Computed values

DFT-r2SCAN predicts that NbW (#129) has a density of states within about 0.2 eV of the Fermi energy of 0.594 states/eV per atom and a Fermi velocity averaged over the Fermi surface of 7.309 10⁵ m/s. EAM (force field) gives Co2Pd2Ni3 (#44) a lowest zone-center optical phonon frequency (negative if imaginary) of 58.69 cm-1. PET-OMat-S (machine-learned potential) gives Nb3VMo2Si2 (#25) a mean atomic volume of 16 Å^3/atom. DFT-HSE06 gives a neutral Sc vacancy (8-fold site) in Sc4Pd2AgIn (R-3m) (32-atom cell) a density of states within about 0.4 eV of the Fermi energy of 0.510 states/eV per atom. DFT-PBEsol predicts that Sc2Se2Te (Immm) has a directionally averaged hole effective mass (harmonic mean) of 0.212 m_e, a G_VRH of 30.00 GPa, an isotropic Young's modulus in the Voigt–Reuss–Hill (VRH) scheme of 73.73 GPa, a Poisson's ratio νH in the Hill approximation of 0.229 and a longitudinal wave velocity of the polycrystalline aggregate of 4.202 km s⁻¹. WC gives PtHg (110) (#123) (12.6 Å film) a calculated band gap of 0.0 eV. N12 gives Pd substituting for Au in NiAu2 (I4/mmm) (1 in 18) (remark: doubtful) a cell spin magnetic moment of 0.015 μB. r2SCAN+D3(BJ) gives InTaO4 (001) (#12) (19.9 Å film) a CBM depth below vacuum of 5.5 eV. DFT-r2SCAN predicts that the point defect V_O⁰ (2-fold site) in glaserite-type Cs3NaMo2O8 (28-atom cell) has an avg. 1NN radial relaxation around the defect (+ outward, − inward) of 0.151 Å and a largest displacement magnitude among host-lattice atoms of 0.151 Å. DFT-HSE06 predicts that Se substituting for Mg (site 1 of 2) in β-MgMoO4 (C2/m) (1 in 8) has an average distance from the dopant site to its 6 nearest neighbors of 2.394 Å and a volumetric strain based on volume per atom of 2.168 %. PBEsol+DMFT gives Zr2VN2 (#12) a maximum dynamically screened moment of a d shell in the paramagnetic state of 0.240 μB, a largest instantaneous d-electron local moment of 1.788 μB and a ratio of the quasiparticle effective mass to the band mass of 1.208. HSE06+D3 gives a sheet of Ga3TeSeS (Cm) (2 layers) (remark: doubtful) an ionisation energy of 5.4 eV. DFT-r2SCAN gives Ru substituting for Fe (site 8 of 8) in Fe8Co5Ni3 (P4mm) (6.25% Ru) a unit-cell edge length a of 2.859 Å, a unit-cell edge length c of 22.57 Å, an average distance from the dopant site to its 14 nearest neighbors of 2.674 Å and a volumetric strain based on volume per atom of 0.692 %. DFT-r2SCAN gives the point defect V_Cu⁰ in MgRhCu2 (#123) (32-atom cell, from the pure elements) a formation enthalpy of 1.3 eV. DFT (LDA) predicts that RuRh2Pd (110) (#123) (7.6 Å film) has a vacuum work function of 5.4 eV. DFT-r2SCAN gives Na3LiPtO4 (Cm) a ΔEf of -1.3 eV/atom.